Computed values

Compound; Space group; Case; Functional; Remark; Result
Pb₆STe₅; P3̄m1, #164; (101̄0) face, 3.9 Å thin film; DFT-LDA; -; EA 4.12 eV
Fr₂RbSb; P6₃/mmc, #194; -; r2SCAN meta-GGA; -; "length of lattice vector a 6.472 Å; unit-cell parameter c 12.27 Å"
ordered In₀.₅Ga₀.₅S₀.₅Se₀.₅; C2/m, #12; neutral Inᵢ, 24-atom simulation cell; r²SCAN+D3(BJ); -; largest host-atom relaxation distance 2.011 Å
orthorhombic lanthanum tantalate; -; Mo(La), 1 out of 4; DFT (PBEsol); -; "length of lattice vector a 3.838 Å; length of lattice vector b 14.97 Å; unit-cell parameter c 5.475 Å; ⟨d⟩ from the doped site to its 9 NNs 2.573 Å; change in cell volume per atom -2.886 %"
La₆AlSb₂; P6̄2m, #189; -; DFT (PBEsol); -; formation energy per atom -0.67 eV atom⁻¹
PdSeI₂; P1̄, #2; (100) face, 12.3 Å thin film; HSE06 hybrid DFT; -; EA 5.16 eV
Ti₄C₂AsSe; P6̄m2, #187; -; HSE06 hybrid DFT; -; density of states within about 0.4 eV of the Fermi energy 0.333 states/eV per atom
Y₂RhSi₂; P4/mbm, #127; (100) face, 13.0 Å thin film; r2SCAN meta-GGA; -; vacuum work function 3.42 eV
HfV₆Ge₆; P6/mmm, #191; Mo(V), 1 out of 18; rMS-RPBEl; -; calculated ε(lowest unoccupied) − ε(highest occupied) 0.000 eV
CuAgN₂C₂O₂; P1̄, #2; -; M11; -; 50th-percentile optical transition energy 12.29 eV
Mg₃Ga₂Al; -; (010) slab, ~7 Å thick ({001} of the parent tetragonal lattice); HSE06 hybrid DFT; -; calculated band gap 0.00 eV
ordered Mg₀.₂Cd₀.₈O; I4̄, #82; -; mTASK; -; reciprocal of the direction-averaged inverse hole effective mass 0.776 m_0
ScPtAgIn; -; (110) slab, roughly 12 Å in thickness, outermost Ag sites occupied by Hg; DFT (PBEsol); -; "mean NN distance 2.762 Å; vertical distance between the top and bottom atoms 10.72 Å; shortest interatomic distance between a substituted site and the remainder of the film 2.934 Å"
LaNbSi₃; P6₃/mmc, #194; -; HSE06 hybrid DFT; -; calculated band gap 0.00 eV
MgZrNb2O8; C2; neutral O vacancy (site 2 of 4), 24-atom cell, from the pure elements; DFT (PBEsol); -; defect formation energy 5.33 eV
magnesium chromite; I4₁/amd, #141; Pt(Cr), 1 out of 8; optB88-vdW; doubtful: the moment doesn't fit the electron count, so bands are partly filled on this k-mesh; "net spin magnetization integrated over the cell 2.152 μB; maximum atom-resolved spin moment 2.618 μB"
Y₂AuSi₂; P4/mbm, #127; (100) face, 13.6 Å thin film; HSE06 hybrid DFT; -; density of states within about 0.2 eV of the Fermi energy 0.342 states/eV per atom
Cd5S2Se3; Cm; neutral Se vacancy (site 1 of 3), 30-atom cell, from the pure elements; r²SCAN+rVV10; -; defect formation energy 2.92 eV
B2 IrAl; Pm3̄m, #221; Ge(Ir), 1 out of 16; BEEF-vdW; -; substitution energy 3.36 eV
Au₂Cu₂SnSb; I4mm, #107; neutral V(Au) (next to 1 Au, 4 Cu, 4 Sb and 1 Sn), 30-atom simulation cell; HSE06 hybrid DFT; -; density of states within about 0.4 eV of the Fermi energy 0.284 states/eV per atom
BaAg₂Bi₂; Cmme, #67; Au(Bi) (5-fold site), 1 out of 12; mBEEF; doubtful: it includes the strain energy of another functional's geometry; substitution energy 0.39 eV
cesium tetrachloroaluminate; Pnma, #62; (100) face, 5.8 Å thin film; HSE06 hybrid DFT; -; calculated smallest direct gap 6.874 eV
MgZnCdSe2Te; Cmc21; -; MACE-MPA-0 (machine-learned potential); -; volume per atom 29.0 Å³/atom
VMo2TaS8; Pmm2; neutral Mo vacancy (site 2 of 2), 24-atom cell; r²SCAN+rVV10; doubtful: the cell, or its vacuum, may be too small for this result; density of states within about 0.4 eV of the Fermi energy 0.359 states/eV per atom
Ti₂RuAl₃; P6₃/mmc, #194; -; DFT (PBEsol); -; bulk modulus 148 GPa
Ti₅Al; Cmmm, #65; -; PET-MAD-S 1.6 (machine-learned potential); -; bulk modulus 100 GPa
InAuZrTe₃; P2₁/m, #11; -; SevenNet-l3i5 (machine-learned potential); doubtful: it relaxed to a cell whose proportions differ from the given one's by over 8%; formation energy per atom -0.52 eV atom⁻¹
Sr₄GaSi₃; Pmm2, #25; Pb(Ga), 1 out of 4; PET-OMat-S (machine-learned potential); -; substitution energy 0.11 eV
Zr₄SiC₂; P2₁/m, #11; neutral Cᵢ, 28-atom simulation cell; r2SCAN meta-GGA; -; largest host-atom relaxation distance 0.239 Å
AgHg2I5; P1; neutral Hg-on-Ag antisite, 32-atom cell, from the pure elements; DFT (PBEsol); -; defect formation energy 0.64 eV
MgCd₂STe₂; Cm, #8; -; r²SCAN+D3(BJ)-ATM; doubtful; reciprocal of the direction-averaged inverse hole effective mass 0.344 m_0
Fr₂Ni₃Te₄; Fmmm, #69; (110) face, 11.4 Å thin film; BEEF-vdW; -; vacuum work function 3.40 eV